DFT results

Formula, Space group, System, Functional, Remark, Result
(101)-oriented alpha-cristobalite SiO₂ with a silanol number of 4.9 OH/nm2 (all single silanols), -, "reaction O-Si(NCO)3* + NH3 → O-Si(NCO)2(NH2)* + HNCO (co-reactant's ligand exchange; following O-H* + Si(NCO)4 → O-Si(NCO)3* + HNCO; the grafted Si is bonded to one O of the surface), 1.63 nm² cell", transition-state theory on HSE06-D3(BJ)//r2SCAN+rVV10, r2SCAN+rVV10 missed its lab check on barriers; other bonds change too; the reference surface relaxed to a lower form, lg(k/s⁻¹) for passage over the barrier from the adsorbed state at 300 °C 4.2; lg(k/s⁻¹) for passage over the barrier from the adsorbed state at 400 °C 5.6
an extra Li atom in amorphous Mo2C, -, "relaxed from the largest voids, mean over sites", RPBE on r2SCAN geometries, not checked against measurements; a learned potential made the glass, formation energy in the Li-rich limit (bulk Li reference) 0.62 eV
bromellite (BeO), -, "Fᵢ diffusion, path: the lowest for long-range travel, charge +1", DFT-r2SCAN, a rival form or path lies close; not checked against measurements, "lowest principal value of the elastic dipole difference, saddle point minus orientation-averaged ground state (positive = expansive) -9.4 eV; middle eigenvalue of ΔP = P_saddle − ⟨P_ground state⟩, with ⟨ ⟩ the average over orientations (positive for lattice expansion) 1.5 eV; max. principal value of the migration dipole tensor, transition state minus orientational average of the ground state (> 0 for expansion) 6.3 eV"
cubic GaAs, -, "Mn incorporated on the Ga sublattice, charge 0, spin 2, about C3v symmetry, nucleus: As with 4 Ga at 2.44 to 2.45 Å, 6.21 Å from the atom with the most spin, mean of 6 alike", r2SCAN on HSE06 geometries, -, CQ(⁷⁵As) -5.85 MHz; Voronoi atomic spin population ρ 0.004 electrons
monoclinic HfO₂, -, "Pb incorporated on the Hf sublattice, charge +1, spin 1/2, about C1 symmetry, nucleus: Hf with 7 O at 2.04 to 2.22 Å, 2.17 Å from the atom with the most spin", DFT-HSE06, the isotropic part lacks core polarization, principal component of A(¹⁷⁷Hf) with the smallest absolute value -15.0 MHz; ¹⁷⁷Hf principal hyperfine coupling constant (middle by magnitude) -15.8 MHz; ¹⁷⁷Hf HFC principal value Aii (greatest in magnitude) -17.5 MHz
uncoated θ-TaN(0001) whose outermost layer is Ta, -, "ordered monolayer of the carboxylic acid C19H38O2 (R-COOH → RCOO* + ½ H2, R = octadecyl), 3.84 molecules per nm², 2 per cell", optB88-vdW on rev-vdW-DF2 geometries, "this kind of calculation missed its lab check; such changes were mostly too negative; noisy by about 0.05 eV; a carboxylate has bent over, and binds through its carbon too; a packing with broken molecules is lower, so the layer may not last", ΔΦ -2.29 eV
amorphous indium zinc oxide with an atomic In:Zn ratio of 1:1, -, "O atom (neighbours Zn at 2.04 Å (which has 3 O), In at 2.10 Å (6 O), In at 2.15 Å (5 O); 2.36 Å from the defect) at an O vacancy with one H 2.2 Å away (charge -1; as H on metal; the missing O was bonded to 2 In and 1 Zn; the metals nearest to the vacant site are Zn at 1.7 Å, In at 1.7 Å, In at 1.9 Å, Zn at 3.1 Å and Zn at 3.5 Å)", HSE06 on r2SCAN geometries, "such values missed their lab check; a learned potential made the glass; it may ionize in a larger cell; metals trap two of the electrons, and in HSE06 such forms are almost never as stable as charge +1", ¹⁷O quadrupole coupling constant (C_Q) 5.14 MHz; η (EFG) 0.35
amorphous indium zinc oxide with an atomic In:Zn ratio of 2:1, -, "O atom (bonded to 4 In at 2.13 to 2.41 Å) (the lower in coupling of 2 such), defect-free, quenched sample 7", HSE06 on r2SCAN geometries, such values missed their lab check; a learned potential made the glass, ¹⁷O quadrupole coupling constant (C_Q) 1.21 MHz
the reaction Ru(EtCp)(dmpd)* → Ru(EtCp)* + dmpd* on Ru(10-15) precovered with 1.2 dmpd per nm², -, "1.69 nm² cell, dmpd: 2,4-dimethylpentadienyl", RPBE//rev-vdW-DF2, the clean surface was searched harder than the layer, "transition-state destabilisation relative to the clean surface, both energies referenced to the gas (positive = less stable) 3.49 eV"
H-covered AlN(0001), -, "neutral As atom on N's site, H on three top atoms in four, 1.00 nm² cell", HSE06-D3(BJ)//r2SCAN+rVV10, r2SCAN+rVV10 missed its lab check; includes a rearrangement of the surface, segregation energy from the sixth atomic layer to the second atomic layer (negative if favourable) -2.70 eV; segregation energy from the sixth atomic layer to the fourth atomic layer (negative if favourable) -0.57 eV
Zn on Al's site near the interface of amorphous Al2O3 on amorphous InGaZnO4, -, "4.9 Å into the amorphous Al2O3 from interface 2, at a site bonded to 5 O, Fermi level at the VBM of amorphous InGaZnO4, against hcp Zn and fcc Al", DFT-r2SCAN, one site in one model; not checked against measurements, E_form(q = 0) 5.90 eV; E_form(q = -1) 6.36 eV
Ta2N, P-3m1, "free-standing 0.44 nm thick (10-10) film, 5 atomic layers, both faces Ta-terminated and cut 0.89 Å above the next Ta layer", PBEsol on rescaled r2SCAN geometries, -, density of states at the Fermi level 1.15 states/(eV atom)
N3≡Ga• dangling bond near the SiO₂/Al₀.₂₅Ga₀.₇₅N polar-face interfaces, -, "0.6 Å into the Al0.25Ga0.75N from interface 1, the metal face, (0001), of Al0.25Ga0.75N against SiO2, total charge 0, reaction: among the atoms of Ga-H + H2O, a step that breaks Ga-H and O-H and forms Ga-O and H-H", DFT-r2SCAN, one path at one site in one model; not checked against measurements, energy of the initial state with respect to a lone neutral passivated site and a free H₂O molecule -2.30 eV; energy of the final configuration relative to an isolated uncharged passivated centre and one H₂O molecule in vacuum -1.32 eV
"initially bare TiN(100), then modified (N replaced by 3 Cl: 2.8 per nm²)", -, "recoil ejection of Ti from the surface, kick along the outward normal to the Ti atom, which has 1 Ti-N and 4 Ti-Cl bonds to the surface and lies 0.48 Å below the highest atom, 0.71 nm² cell at 0 K, one trajectory after a recoil of 9.7 eV", r2SCAN molecular dynamics, -, atomic-sphere-projected spin magnetic moment of the titanium at 8.67 fs into the trajectory 1.21 μ_B; atomic-sphere-projected spin magnetic moment of the titanium at 18.09 fs into the trajectory 1.49 μ_B; atomic-sphere-projected spin magnetic moment of the titanium at 26.35 fs into the trajectory 1.69 μ_B; atomic-sphere-projected spin magnetic moment of the titanium at 37.24 fs into the trajectory 1.85 μ_B; atomic-sphere-projected spin magnetic moment of the titanium at 50.48 fs into the trajectory 2.02 μ_B; atomic-sphere-projected spin magnetic moment of the titanium at 64.02 fs into the trajectory 2.19 μ_B
an As vacancy near the interface of Al2O3 on In0.5Ga0.5As(110), -, "9.1 Å into the In0.5Ga0.5As from interface 2, the lower (110) face of In0.5Ga0.5As against Al2O3, at a site bonded to 2 Ga + 2 In", DFT-r2SCAN, one site in one model; one charge is only metastable; the same calculation in HSE06 missed its lab check, "ε(-1/-2) − E_VBM, In₀.₅Ga₀.₅As 0.91 eV"
"interfacial N dangling bond backed by two Ga and one Al, with F added, in Si₃N₄ on the polar faces of Al₀.₂₅Ga₀.₇₅N", -, "1.1 Å into the Al0.25Ga0.75N from interface 2, the N face, (000-1), of Al0.25Ga0.75N against Si3N4", TASK, one site in one model; a lower structure may be missing; the passivant doesn't stay bonded at the defect; the defect moves or rebonds away from this site; the same calculation in HSE06 missed its lab check, "ε(0/-1) − E_VBM, Al₀.₂₅Ga₀.₇₅N 1.48 eV; ε(-1/-2) − E_VBM, Al₀.₂₅Ga₀.₇₅N 1.52 eV"
InAs, F-43m, "under a constant hydrostatic pressure of 8 GPa, in tension along [111], other stresses relaxed, stress and strain counted from the hydrostatic state", DFT-r2SCAN, -, true stress at 1% tensile strain 1.04 GPa; true stress at 2.5% tensile strain 2.66 GPa; true stress at 5% tensile strain 5.42 GPa; true stress at 7.5% tensile strain 8.18 GPa; true stress at 10% tensile strain 10.9 GPa; true stress at 12.5% tensile strain 13.4 GPa
a bilayer of α-In2Se3-type In2Te3 (fourfold side down) on α-In2Se3-type In2Te3 (fourfold side up) in AcBbA BaAcB stacking, -, "sites lettered from the bottom, anions in capitals", rev-vdW-DF2, not checked against measurements, vacuum-aligned VBM (upper-side vacuum) -5.631 eV; CBM energy referenced to the top-surface vacuum level -5.265 eV
rutile SnO₂, -, "In incorporated on the Sn sublattice, charge 0, spin 1/2, about Cs symmetry, nucleus: Sn with 6 O at 2.01 to 2.17 Å, 2.17 Å from the atom with the most spin", DD-PBE0 on HSE06 geometries, the isotropic part lacks core polarization, Fermi contact term of the ¹¹⁹Sn hyperfine interaction 102 MHz; anisotropic part (A∥ − a)/2 of the ¹¹⁹Sn hyperfine interaction 5.42 MHz
amorphous 2:1:1 indium-gallium-zinc oxide, -, hydroxyl's O at interstitial H (charge +1), DFT-r2SCAN, such values missed their lab check; a learned potential made the glass; some sites aren't minima in HSE06; some sites include a lasting rearrangement of the glass, mean abs(C_Q) of ¹⁷O bonded to 1 In and 2 Zn (3 sites) 4.48 MHz
ordered Hf₀.₅Zr₀.₅O₂, Pc, "Al incorporated on the Zr sublattice, net spin 2 μB at charge +1 and 1 μB at charge 0", DD-r2SCAN, the same atoms are lower as another defect, ΔQ (+1/0) 3.25 amu^½ Å; maximum atomic displacement between charge states +1 and 0 0.17 Å
hexagonal La2O3, P-3m1, "C on La's site, net spin 1 μB at charge +2 and 0 μB at charge +1", HISS, the same atoms are lower as another defect, ΔQ (+2/+1) 4.10 amu^½ Å; maximum atomic displacement between charge states +2 and +1 0.26 Å
an intermediate of the gas-phase ligand exchange AlH(CH3CH(CH3)O)(CH3) + AlH3 → AlH2(CH3CH(CH3)O) + AlH2(CH3), -, "singlet, with both the old and the new bonds", r2SCAN-D4//ωB97X-D3(BJ), not checked against measurements, enthalpy relative to the separated reactants at 298 K -114.7 kJ mol⁻¹
adsorbate-free Ni(111) surface, -, "ordered monolayer of the alkyne C12H5F17 (R-C≡CH → RCC* + ½ H2, R = 1H,1H,2H,2H-perfluorodecyl), 2.75 molecules per nm², 1 per cell", optB88-vdW on rev-vdW-DF2 geometries, not checked against measurements; uncertain by about 0.2 μB, adsorption-induced change in the spin magnetic moment of the ferromagnetic slab -1.5 μB per molecule
solid Al2(C12H18N2O2)(Me)4 (C12H18N2O2 has SMILES CC([O-])=CC(C)=NCCN=C(C)C=C(C)[O-]), -, "molecular crystal, space group P-1, 1 formula unit per primitive cell", PBE0-D4//rev-vdW-DF2, "the same calculation in rev-vdW-DF2 missed its lab check on differences between like compounds; melting and decomposition are ignored; this method overstates metal-organics' vapor pressures, on average over tenfold; a very soft mode may overstate the entropy and pressure", "log10 VP (Pa, 150 °C) 3.2; log10 VP (Pa, 200 °C) 5.0; log10 VP (Pa, 250 °C) 6.4"
inward diffusion of B at the Co/Si-terminated CoSi2(110) surface, -, "1.2 B atoms/nm², from its most stable site up to 2.15 Å deep to that 2.15 to 4.3 Å deep", RPBE on rescaled rev-vdW-DF2 geometries, not checked against measurements; a host atom moved far off its site; a lower route may have been missed; the saddle leads to a state with a displaced host atom, "effective barrier for the overall process, ZPE not included 1.53 eV"
Si-N bond-breaking step in wet etching of SiCN (modeled by the SiF₃-N(CH₃)SiH₃ cluster) by liquid water, -, "3 further explicit waters, in pure water, associative path", ωB97M-V/SMD//B3LYP-D4, "this method missed its lab check; no saddle was found, so a constrained structure stands in for it", ΔG‡ for Si-N bond cleavage via TS3 measured from the separated reactants at 25 °C -12.9 kJ mol⁻¹
3C-SiC (F-43m) with Pb on 1.56% of the C sites (7.6×10²⁰ cm⁻³), -, "periodic array of neutral dopants, at the undoped r2SCAN lattice, no spin-orbit coupling", HSE06 on r2SCAN geometries, not checked against measurements, ΔE of the lowest split CBM level (doped minus undoped) -0.225 eV; spectral weight of the lowest sublevel of the split CBM 32 %; energy shift on doping of the second-lowest component of the split conduction band minimum 0.062 eV; spectral weight of the first excited sublevel of the split conduction band minimum (CBM) 65 %
the reaction Al(C2H5)2Cl* → Al(C2H5)Cl* + C2H5* on Al/Cu-terminated θ-CuAl2(101), -, -, rev-vdW-DF2, the saddle is mainly another motion than the bond's breaking, "Al–C distance in the transition state, breaking bond 2.07 Å; modulus of the imaginary harmonic frequency of the transition structure on a rigid slab 50 cm-1; transition-state net Bader charge of the adsorbate -0.21 e; E_ZPE(TS) − E_ZPE(IS) -0.01 eV"
interstitial H in amorphous In-Mg-Zn oxide (In:Mg:Zn = 3:1:2), -, -, HISS, a learned potential made the glass; leaves out levels buried in the valence band, "site-to-site spread (SD) of the occupied H Kohn-Sham eigenvalue, charge state -1 0.15 eV"
elementary step H₂O₂* → 2OH* on the Pt(111) surface, -, -, optB88-vdW//rev-vdW-DF2, the same calculation in rev-vdW-DF2 missed its lab check, "intrinsic activation energy of the surface step, from the adsorbed reactant 0.14 eV; apparent activation energy relative to the gas-phase reactant -0.38 eV"
ZrC, Fm-3m, Ti on Zr's site, DFT-r2SCAN, -, q_Bader(Ti) 1.80 e; Ti magnetic moment 0 μ_B; defect relaxation volume -5.3 Å3; nearest Ti–C separation 2.30 Å